First-principles data

HSE06 gives Rh2CuGe (P4/mmm) a computed band gap of 0.00 eV.
LDA gives Ba2BiSbO6 (R-3) (at 2 GPa) a computed band gap of 1.95 eV.
LDA predicts that KAgRbIrH6 (F-43m) has a computed band gap of 2.75 eV.
In experiments on SiC (F-43m), the band gap is 2.36 eV (3C, 298 K). PBEsol gives 3C-SiC (F-43m) a computed band gap of 1.23 eV.
HSE06 gives Y5Co4Cu (P4/mmm) a computed band gap of 0.00 eV.
HSEsol+SOC predicts that Mg2SiTeSe3 (Cm) has a computed band gap of 3.14 eV.
PBEsol predicts that Ba2Ca2Zn2BiAs3 (Cm) (remark: doubtful: the gap is so narrow that the bands may be crossed or inverted) has a computed band gap of 0.13 eV.
HSE06 predicts that HgZn3S2Te2 (P3m1) has a computed band gap of 0.20 eV.
mTASK predicts that K2Mg2Si2O7 (P-31m) (at a pressure of 4.5 GPa) has a computed band gap of 8.84 eV.
HSE12s predicts that spinel Ni2GeO4 (at a pressure of 4 GPa) has a computed band gap of 4.65 eV.
vdW-DF3-opt1 predicts that Sn2S2SeTe (P3m1) has a computed band gap of 0.00 eV.
PBEsol+SOC gives FrCsPb2F6 (Fm-3m) (-2.4% biaxial strain in the (111) plane) a computed band gap of 1.75 eV.